Simulation summary

MoCo3Ni4 [I4/mmm], (100) surface, 6.9 Å film
functional: r²SCAN
surface energy: 2.58 J/m2

(112̄0) MoRu₇ surface [P6̄m2, hexagonal], 5.4 Å thick film
functional: HSE06
remark: doubtful: it includes the strain energy of another functional's geometry
surface energy: 3.48 J/m2

(100) Y₈Al surface [I4/mmm, tetragonal], 10.4 Å thick film
functional: AM05
remark: doubtful: it includes the strain energy of another functional's geometry
surface energy: 1.26 J/m2

Hf4IrAs [P4/mcc], (101) surface, 4.2 Å film
functional: MS-PBEl
remark: doubtful: it includes the strain energy of another functional's geometry
surface energy: 1.77 J/m2

Y4AuAl3 [P4/mmm], (110) surface, 10.1 Å film
functional: PET-MAD-S 1.6 (machine-learned potential)
surface energy: 1.17 J/m2

(100) BaSiTe₃ surface [P1̄, triclinic], 11.3 Å thick film
functional: r²SCAN
surface energy: 0.12 J/m2

(001) Ca₅Pt₂ surface [C2/c, monoclinic], 7.5 Å thick film
functional: HSE06
remark: doubtful: it includes the strain energy of another functional's geometry
surface energy: 0.71 J/m2

(100) NbCuAl surface [I4mm, tetragonal], 5.7 Å thick film
functional: HISS
remark: doubtful: it includes the strain energy of another functional's geometry
surface energy: 2.32 J/m2

(110) LaNb₂O₆ surface [C2/m, monoclinic], 3.7 Å thick film
functional: PBEsol
surface energy: 0.78 J/m2

(001) Ta₆W₅Al surface [Immm, orthorhombic], 20.5 Å thick film
functional: HSE06
remark: doubtful: it includes the strain energy of another functional's geometry
surface energy: 3.29 J/m2

CsTl4I5 [Immm], (010) surface, 10.6 Å film
functional: GAM
remark: doubtful: it includes the strain energy of another functional's geometry
surface energy: 0.08 J/m2

(101) Mg₃Zr₄ surface [I4/mmm, tetragonal], 9.1 Å thick film
functional: PBEsol
surface energy: 1.56 J/m2

(001) ScHfAg surface [Pnma, orthorhombic], 6.0 Å thick film
functional: HSE06
remark: doubtful: it includes the strain energy of another functional's geometry
surface energy: 2.20 J/m2

AuAg4In [C2/m], (100) surface, 17.3 Å film
functional: HSE06
remark: doubtful: it includes the strain energy of another functional's geometry
surface energy: 0.84 J/m2

dicobalt carbide (Co₂C) [Pnnm, orthorhombic], (001) surface plane, 4.3 Å thick film
functional: PET-OMat-S (machine-learned potential)
surface energy: 2.50 J/m2

(110) MgHf₂Ir₃ surface [P4/mmm, tetragonal], 4.4 Å thick film
functional: MACE-MPA-0 (machine-learned potential)
surface energy: 1.46 J/m2